Computed values

## tetragonal MoSi2(110) surface (Mo/Si-terminated) containing one Mg-on-Si point defect at a depth of 4.5 Å
rev-vdW-DF2 results
height h of Mg above the top atoms of the bare surface: -4.53 Å
off-centre displacement of the magnesium atom: 0.05 Å
shortest d(Mg–Si): 2.61 Å
shortest d(Mg–Mo): 2.68 Å
q_Bader(Mg): 1.48 e
largest atomic displacement in the host lattice: 0.12 Å